Task: estimate the DFT (r2SCAN) result for YNiAl4 [Cmcm].
Answer: crystal density 4.15 g/cm3, decomposition energy ΔE_d (compound minus competing phases) -3 meV per atom, atomisation energy per atom 4.44 eV atom⁻¹ and N(E_F) 0.32 per eV per atom

Task: estimate the r2SCAN+rVV10 result for CuSeCl7 [P1].
Answer: crystal density 2.87 g/cm3, decomposition energy ΔE_d (compound minus competing phases) 61 meV per atom and atomisation energy per atom 2.30 eV atom⁻¹

Q: What does the Bethe-Salpeter equation (on r2SCAN's bands) give for SnBrF3 [P4/nmm]?
A: The lowest singlet exciton binding energy from the Bethe–Salpeter equation is 1.046 eV, the E(first bright exciton) − E(S_1) is 0.000 meV, the total oscillator strength of the first bright excitonic transition is 0.22 per nm³, the first bright exciton's oscillator strength in its most strongly absorbed polarisation is 0.3 per nm³ and the singlet–triplet energy gap ΔE_ST is 314.4 meV.

Q: What does DFT (r2SCAN) give for KTaOF4 [Immm]?
A: The crystal density is 3.97 g/cm3, the decomposition energy ΔE_d (compound minus competing phases) is 24 meV per atom and the atomisation energy per atom is 5.57 eV atom⁻¹.

Q: What does DFT (r2SCAN) give for ScTeI [Pmmn]?
A: The maximum eigenvalue of the hole effective-mass tensor is 10.07 m_0, the separation ΔE between the top valence band and the next lower band at the hole band edge is 0.30 eV, the smallest vertical gap to the next band up among states near the conduction band edge is 0.00 eV, the minimum energy spacing between the highest and second-highest valence bands near the band edge is 0.23 eV and the avg. in-plane m_h* from r2SCAN is 0.27 m_0.

Q: What does r2SCAN+rVV10, from the Fermi surface give for La2Al2I [P6_3/mmc]?
A: The direction-averaged plasma frequency is 2.92 eV.

Task: estimate the DFT (PBE) result for KNaSe3 [Cmc2_1].
Answer: ΔH_f -0.72 eV atom⁻¹

Task: estimate the hybrid DFT (HSE06) result for PrBiO3 [Pnma] (remark: 4f levels left out).
Answer: calculated min. direct gap 3.78 eV